Simulation summary

Calculations on AgBiO(SeO$_{4}$) (space group C2/c) with HSE06 hybrid DFT yield a theoretical band gap of 1.74 eV.
With r2SCAN meta-GGA, we obtain for Cs3AlO3 (space group P21/c) a C11 of 51.2 GPa, a C12 of 25.5 GPa, a C13 of 12.6 GPa, a C22 of 29.9 GPa, a C23 of 15.8 GPa and a C33 of 54.7 GPa.
Calculations on thallium copper telluride (TlCuTe) (space group P$\bar{6}$m2) with r2SCAN+rVV10 yield a L* (CIELAB colour) of 71, a redness (a*) of -1, a b* of -10 and a CIELAB chroma of 10.
Calculations on La$_{3}$Mg$_{4}$Al$_{2}$ intermetallic (space group C2/m) with r2SCAN meta-GGA yield an intraband plasma frequency of 2.59 eV, a √⟨v_F²⟩ of 3.15 ×10⁵ m/s, an electrical resistivity times electron MFP of 25.2 ×10⁻¹⁶ Ω m², a lowest free-carrier plasma energy of 2.14 eV, a highest plasma frequency ω$_{p}$ in any direction of 2.88 eV and a product of bulk resistivity and mean free path (ρ$_{0λ}$) along the optimal axis of 21.2 ×10⁻¹⁶ Ω m².
Calculations on LiCoPdO4 (space group Imma) with r2SCAN+SOC yield a valence-band spin splitting Δ$_{v}$ of 0.00 meV, a valence-band spin-splitting constant of 0.00 eV Å, a CB spin splitting of 0.00 meV and a CB spin-splitting coefficient α of 0.00 eV Å.
With r2SCAN+rVV10, we obtain for gold niobium telluride (Au$_{3}$NbTe$_{4}$) (space group P$\bar{4}$3m) a ratio of bulk to shear moduli (K/G) of 1.81, a speed of sound (longitudinal) of 2.65 km s⁻¹, a transverse acoustic velocity of 1.50 km s⁻¹, an average speed of sound of 1.66 km s⁻¹, a Debye characteristic temperature of 160 K and a minimum lattice contribution to the thermal conductivity of 0.33 W/m-K.
With r2SCAN+SOC, we obtain for KSc$_{3}$Cr$_{2}$O$_{8}$(OH)$_{6}$ (space group R$\bar{3}$m) a valence-band spin splitting Δ$_{v}$ of 0.00 meV, a valence-band spin-splitting constant of 0.00 eV Å, a CB spin splitting of 0.00 meV and a CB spin-splitting coefficient α of 0.00 eV Å.
Calculations on BaCaAu$_{4}$In$_{2}$ intermetallic (space group R$\bar{3}$m) with r2SCAN meta-GGA yield a L* (CIELAB colour) of 85, a redness (a*) of -5, a b* of 19 and a CIELAB chroma of 19.
Calculations on ordered AuIn$_{1.5}$Ga$_{4.5}$ (space group Immm) with r2SCAN meta-GGA yield an interband ε$_{2}$ at 0.5 eV of 185, an interband ε$_{2}$ at 0.75 eV of 131, an interband ε$_{2}$ at 1 eV of 89, an interband ε$_{2}$ at 1.25 eV of 62, an interband ε$_{2}$ at 1.5 eV of 52 and an interband ε$_{2}$ at 2 eV of 33.
With r2SCAN meta-GGA, we obtain for Hf$_{3}$Co$_{2}$Rh intermetallic (space group Cmmm) an average atomic basin volume of hafnium from Bader analysis of 13.9 Å³, an average atomic basin volume of cobalt from Bader analysis of 17.6 Å³ and an average atomic basin volume of rhodium from Bader analysis of 21.8 Å³.
Calculations on CsAu(NH$_{3}$) (space group C2/c) with r2SCAN meta-GGA yield a bulk modulus B$_{0}$ of 14 GPa.
With r2SCAN meta-GGA, we obtain for MoNi$_{15}$Al$_{4}$ intermetallic (space group P4/mmm) a μ_0M_s of 0.11 T and a DOS spin polarization at E$_{F}$ of -47 %.
Calculations on LiMoRuGa intermetallic (space group F$\bar{4}$3m) with r2SCAN meta-GGA yield a distance between the nearest lithium and molybdenum atoms of 2.60 angstrom, a distance between the nearest molybdenum and ruthenium atoms of 2.60 angstrom and a distance between the nearest ruthenium and gallium atoms of 2.60 angstrom.
Calculations on Nb$_{2}$CrFe intermetallic (space group Fm$\bar{3}$m) with r2SCAN meta-GGA yield an optical absorption per unit volume of a small spherical particle in water between 400 and 700 nm of 9.0 μm²/μm³ and an optical absorption per unit volume of a small spherical particle in water between 700 and 1350 nm of 2.7 μm²/μm³.
With r2SCAN shifted to the HSE06 gap, we obtain for cervantite (SbO$_{2}$) an optical absorption edge at 1 μm⁻¹ (direct transitions only) of 3.58 eV, a theoretical blueshift of the absorption onset from the bandgap of 0.29 eV, an optical absorption edge at 10 μm⁻¹ (direct transitions only) of 4.38 eV, an absorption coefficient at 589 nm from direct transitions of 0.00 per μm and a maximum theoretical PV efficiency for a 0.5-micrometer-thick absorber (direct absorption only) of 1.1 %.
Calculations on Rb$_{4}$AuICl$_{2}$ (space group P2/m) with HSE06 hybrid DFT yield a theoretical band gap of 3.82 eV.
Calculations on AgNiF2 (space group R-3m) with r2SCAN+U+rVV10 yield an optical reflectivity R at 450 nm of 8 %, an optical reflectivity R at 550 nm of 61 %, an optical reflectivity R at 633 nm of 64 % and an optical reflectivity R at 650 nm of 64 %.
Calculations on PdCu$_{5}$Zn$_{4}$ intermetallic (space group C2/m) with r2SCAN meta-GGA yield an EFG tensor eigenvalue V$_{zz}$ for Pd of -3.40 ×10²¹ V/m², a η$_{Q}$(Pd) of 0.07, a magnitude of C$_{Q}$(Pd) of 54.3 MHz and a highest ν$_{NQR}$(Pd) of 16.3 MHz.
With r2SCAN+rVV10, we obtain for rubidium scandium tin sulfide (Rb$_{2}$Sc$_{2}$SnS$_{6}$) (space group C2/m) a number of electrons in occupied 4p states per Rb atom of 6.0, an occupied Rb 4p band center relative to the valence band maximum of -10.33 eV, a number of electrons in occupied 3d states per Sc atom of 1.5, a number of electrons in occupied 5s states per Sn atom of 1.1, an occupied Sn 5s band center relative to the valence band maximum of -7.58 eV and a number of electrons in occupied 5p states per Sn atom of 2.0.
With r2SCAN+rVV10, we obtain for strontium lanthanum silver sulfide (SrLaAgS$_{3}$) (space group P2$_{1}$/m) an average atomic basin volume of silver from Bader analysis of 18.8 Å³, an average atomic basin volume of strontium from Bader analysis of 18.8 Å³, an average atomic basin volume of lanthanum from Bader analysis of 20.9 Å³ and an average atomic basin volume of sulfur from Bader analysis of 28.1 Å³.
Calculations on cobalt chromium selenide (CoCr$_{2}$Se$_{4}$) (space group C2/m) with r2SCAN meta-GGA yield a C11 of 113 GPa, a C12 of 26.5 GPa, a C13 of 38.0 GPa, a C22 of 139 GPa, a C23 of 52.5 GPa and a C33 of 126 GPa.
With HSE06 hybrid DFT, we obtain for potassium strontium uranium oxide (K$_{2}$SrU$_{2}$O$_{7}$) (space group I4/mmm) a theoretical band gap of 3.77 eV.
With r2SCAN meta-GGA, we obtain for Bi4Au3O12 (space group Im-3) a magnitude of C$_{Q}$(O) of 8.92 MHz and a highest ν$_{NQR}$(O) of 2.64 MHz.
With r2SCAN meta-GGA, we obtain for Zr$_{2}$Ir$_{3}$Pt$_{3}$ intermetallic (space group Pmmm) a number of electrons in occupied 4d states per Zr atom of 3.0, a DOS-weighted average of E − E$_{F}$ over occupied Zr 4d states of -3.61 eV, a number of electrons in occupied 5d states per Ir atom of 8.0, a DOS-weighted average of E − E$_{F}$ over occupied Ir 5d states of -3.05 eV, a number of electrons in occupied 5d states per Pt atom of 8.8 and a DOS-weighted average of E − E$_{F}$ over occupied Pt 5d states of -4.03 eV.